First-principles data

| Formula | Space group | Case | Functional | Remark | Result |
|---|---|---|---|---|---|
| hexagonal In2PtLu6 | P-62m, #189 | - | LDA (VWN) | - | N(E) within ~0.2 eV of E_F 1.284 states/eV per atom |
| trigonal Sn2TiSc3N2 | P3m1, #156 | (0001)-plane biaxial strain: -1.6% | r²SCAN+D3(BJ)-ATM | - | N(E) within ~0.2 eV of E_F 0.365 states/eV per atom; strain energy 7.641 meV per atom; ⟨σ_∥⟩ (tension positive) -4.937 GPa |
| BaZnCdGa2 | Imm2 | - | DFT-LDA | - | N(E) within ~0.2 eV of E_F 0.399 states/eV per atom |
| tetragonal Sn2Al4FeSc2 | I4/mmm, #139 | - | GGA-PBEsol | - | N(E) within ~0.2 eV of E_F 0.336 states/eV per atom; arithmetic mean of the Voigt and Reuss shear moduli 41.45 GPa; E_VRH 107.8 GPa; elastic constant C11 175.7 GPa; elastic constant C12 48.14 GPa; elastic constant C13 45.71 GPa |
| Ti5ZnSn2 | I4/mmm | on the lattice of Ti5ZnGa2 | r²SCAN | - | N(E) within ~0.2 eV of E_F 0.888 states/eV per atom |
| tetragonal Zn4AuBa5 | P4/mmm, #123 | - | GGA-PBEsol | - | N(E) within ~0.2 eV of E_F 0.850 states/eV per atom |
| Nb3Ti2Mo2 | R-3m | - | r²SCAN | - | N(E) within ~0.2 eV of E_F 1.085 states/eV per atom; arithmetic mean of the Voigt and Reuss shear moduli 52.65 GPa; E_VRH 143.4 GPa; elastic constant C11 246.5 GPa; elastic constant C12 144.8 GPa; elastic constant C13 129.3 GPa |
| LaIr2Zn2 | I4/mmm | +1.8% shear strain between [100] and [001] | GGA-PBEsol | - | N(E) within ~0.2 eV of E_F 0.448 states/eV per atom; strain energy 0.190 meV per atom; shear stress τ 0.253 GPa |
| rhombohedral NiRh4Si2 | R-3m, #166 | - | vdW-DF3-opt1 | - | N(E) within ~0.2 eV of E_F 0.763 states/eV per atom |
| hexagonal Cu3DyB2 | P6/mmm, #191 | - | PBEsol+U | doubtful | N(E) within ~0.2 eV of E_F 0.530 states/eV per atom |
| tetragonal Nb7Ge | I4/mmm, #139 | +3% strain along [110], no Poisson relaxation | GGA-PBEsol | - | N(E) within ~0.2 eV of E_F 1.133 states/eV per atom; strain energy 10.46 meV per atom; uniaxial stress σ (positive in tension) 6.674 GPa |
| BaCoZnAl | R3m | +4.5% biaxial strain in the (11-20) plane, other dimensions held | DFT-LDA | - | N(E) within ~0.2 eV of E_F 0.829 states/eV per atom; average electron speed at the Fermi level 3.121 10⁵ m/s |